Calculations on a substitutional Cd impurity at the Ga site neighboring a substitutional Mn impurity at the Ga site in GaN (charge -1, spin 2, about Cs symmetry, nucleus: Ga with 4 N at 1.90 to 1.96 Å, 3.2 Å from the atom with the most spin, mean of 2 alike) with HSE06 yield a ⁶⁹Ga quadrupole coupling constant of -9.70 MHz, a η of 0.47, an integrated spin magnetization in the atom's Voronoi volume of 0.013 electrons, a l = 0 projected spin population in the atom's PAW sphere of 0.005 electrons, a local p-channel spin population (PAW-sphere projection) of 0.010 electrons and a Nd↑ − Nd↓ in the atom's PAW sphere of 0.001 electrons. Calculations on a substitutional Ge impurity at the Ga site neighboring a substitutional Mg impurity at the Ga site in monoclinic Ga2O3 (charge +1, spin 1/2, on the Ga site with 4 O at a mean 1.84 Å and the Ga site with 6 O at a mean 2.00 Å, about C1 symmetry, nucleus: Ga with 4 O at 1.82 to 1.91 Å, 3.25 Å from the atom with the most spin) with DD-PBE0 on HSE06 geometries (remark: the sign means little, as η is near 1) yield a ⁶⁹Ga quadrupole coupling constant of 25.7 MHz.